{"formula": "monoclinic La:HfO2 (space group P21/c) with 12.5% La on the cation sublattice, 3.12% compensating vacancies on the O sublattice and sequential dopant filling of adjacent cation layers perpendicular to the polar phase's c axis", "case": "fully relaxed Hf28La4O62 supercell", "xc": "HSE06", "remark": "not checked against measurements", "shortest pseudocubic lattice parameter [Å]": 5.178, "intermediate pseudocubic lattice parameter [Å]": 5.233, "largest pseudocubic lattice parameter [Å]": 5.366}
{"formula": "vacancy-compensated Er-doped ZrO2 in the antipolar Pbca structure, 6.25% Er on cation sites, 1.56% V_O on O sites", "case": "in-plane lattice fixed to the polar phase's (001) plane at 0% biaxial strain, most stable orientation of this phase, one Zr30Er2O63 special quasirandom structure", "xc": "r2SCAN", "remark": "not checked against measurements", "shortest pseudocubic lattice parameter [Å]": 5.068, "intermediate pseudocubic lattice parameter [Å]": 5.086, "largest pseudocubic lattice parameter [Å]": 5.294}
{"formula": "antipolar orthorhombic (Pbca) ZrO2 with S on 3.12% of the anion sites", "case": "fully relaxed Zr32O62S2 supercell", "xc": "PBEsol", "remark": "not checked against measurements", "shortest pseudocubic lattice parameter [Å]": 5.047, "intermediate pseudocubic lattice parameter [Å]": 5.094, "largest pseudocubic lattice parameter [Å]": 5.289}
{"formula": "antipolar orthorhombic ZrO2 (Pbca) with 3.12% of the cations replaced by Al and 1.56% of the anions by H", "case": "fully relaxed, single Zr31AlO63H SQS", "xc": "LDA", "remark": "not checked against measurements", "shortest pseudocubic lattice parameter [Å]": 4.977, "intermediate pseudocubic lattice parameter [Å]": 5.014, "largest pseudocubic lattice parameter [Å]": 5.195}
{"formula": "polar Pca2₁ phase of HfO2 with 12.5 cat.% Ce", "case": "in-plane lattice fixed to the polar phase's (111) plane at +2% biaxial strain, most stable orientation of this phase, one Hf28Ce4O64 special quasirandom structure", "xc": "r2SCAN+rVV10", "remark": "not checked against measurements", "shortest pseudocubic lattice parameter [Å]": 5.118, "intermediate pseudocubic lattice parameter [Å]": 5.141, "largest pseudocubic lattice parameter [Å]": 5.318}
{"formula": "P42/nmc tetragonal HfO2 containing 6.25% scandium and 3.12% molybdenum on the metal sites", "case": "fully relaxed, single Hf29Sc2MoO64 SQS", "xc": "HSE06", "remark": "not checked against measurements; the tetragonal cell is distorted, and is tetragonal only on average", "shortest pseudocubic lattice parameter [Å]": 5.064, "intermediate pseudocubic lattice parameter [Å]": 5.068, "largest pseudocubic lattice parameter [Å]": 5.191}
{"formula": "Ba,Ta:HfO2, orthorhombic Pbcn, 6.25% Ba + 12.5% Ta on cation sites", "case": "fully relaxed, single Hf26Ta4Ba2O64 SQS", "xc": "PBEsol", "remark": "not checked against measurements", "shortest pseudocubic lattice parameter [Å]": 4.933, "intermediate pseudocubic lattice parameter [Å]": 5.225, "largest pseudocubic lattice parameter [Å]": 5.671}
{"formula": "vacancy-compensated Tm-doped HfO2 in the antipolar Pbca structure, 12.5% Tm on cation sites, 3.12% V_O on O sites", "case": "fully relaxed, single Hf28Tm4O62 SQS", "xc": "PBEsol", "remark": "not checked against measurements", "shortest pseudocubic lattice parameter [Å]": 5.033, "intermediate pseudocubic lattice parameter [Å]": 5.100, "largest pseudocubic lattice parameter [Å]": 5.234}
{"formula": "antipolar o-HfO2 (Pbca) containing 6.25% Y and 6.25% Gd on a cation basis plus compensating V_O on 3.12% of the O sublattice", "case": "fully relaxed, single Hf28Y2Gd2O62 SQS", "xc": "LDA", "remark": "not checked against measurements", "shortest pseudocubic lattice parameter [Å]": 5.018, "intermediate pseudocubic lattice parameter [Å]": 5.065, "largest pseudocubic lattice parameter [Å]": 5.162}
{"formula": "polar Pca2₁ phase of HfO2 with 12.5 cat.% Ti", "case": "in-plane lattice fixed to the polar phase's (111) plane at 0% biaxial strain, most stable orientation of this phase, one Hf28Ti4O64 special quasirandom structure", "xc": "r2SCAN", "remark": "not checked against measurements", "shortest pseudocubic lattice parameter [Å]": 4.983, "intermediate pseudocubic lattice parameter [Å]": 5.033, "largest pseudocubic lattice parameter [Å]": 5.244}
{"formula": "P42/nmc tetragonal Hf0.5Zr0.5O2, Tb on 6.25% of cation sites, compensating O vacancies on 1.56% of O sites", "case": "fully relaxed, single Hf15Zr15Tb2O63 SQS", "xc": "r2SCAN+rVV10", "remark": "not checked against measurements", "shortest pseudocubic lattice parameter [Å]": 5.083, "intermediate pseudocubic lattice parameter [Å]": 5.094, "largest pseudocubic lattice parameter [Å]": 5.170}
{"formula": "vacancy-compensated Mg-doped HfO2 in the antipolar Pbca structure, 6.25% Mg on cation sites, 3.12% V_O on O sites", "case": "in-plane lattice fixed to the polar phase's (001) plane at -2% biaxial strain, most stable orientation of this phase, one Hf30Mg2O62 special quasirandom structure", "xc": "LDA", "remark": "not checked against measurements", "shortest pseudocubic lattice parameter [Å]": 4.882, "intermediate pseudocubic lattice parameter [Å]": 5.052, "largest pseudocubic lattice parameter [Å]": 5.167}
{"formula": "Ge-doped orthorhombic Pbcn Hf0.75Zr0.25O2 with 3.12% of cation sites doped", "case": "fully relaxed, single Hf23Zr8GeO64 SQS", "xc": "r2SCAN+rVV10", "remark": "not checked against measurements", "shortest pseudocubic lattice parameter [Å]": 4.913, "intermediate pseudocubic lattice parameter [Å]": 5.188, "largest pseudocubic lattice parameter [Å]": 5.684}
{"formula": "polar orthorhombic (Pca21) HfO2 with Gd on 12.5% of the cation sites and compensating vacancies on 3.12% of the O sites", "case": "in-plane lattice fixed to the polar phase's (001) plane at +2% biaxial strain, most stable orientation of this phase, one Hf28Gd4O62 special quasirandom structure", "xc": "PBEsol", "remark": "not checked against measurements", "shortest pseudocubic lattice parameter [Å]": 5.007, "intermediate pseudocubic lattice parameter [Å]": 5.165, "largest pseudocubic lattice parameter [Å]": 5.355}
{"formula": "antipolar orthorhombic (Pbca) HfO2 with Mg on 3.12% of the cation sites and Nb on 6.25% of the cation sites", "case": "stress-free, one quasi-random Hf29Nb2MgO64 cell", "xc": "r2SCAN", "remark": "not checked against measurements", "shortest pseudocubic lattice parameter [Å]": 4.993, "intermediate pseudocubic lattice parameter [Å]": 5.054, "largest pseudocubic lattice parameter [Å]": 5.219}
{"formula": "Gd-doped monoclinic Hf0.75Zr0.25O2 (P21/c) with Gd on 6.25% of cation sites and charge-compensating vacancies on 1.56% of O sites", "case": "fully relaxed, single Hf23Zr7Gd2O63 SQS", "xc": "LDA", "remark": "not checked against measurements", "shortest pseudocubic lattice parameter [Å]": 5.097, "intermediate pseudocubic lattice parameter [Å]": 5.159, "largest pseudocubic lattice parameter [Å]": 5.254}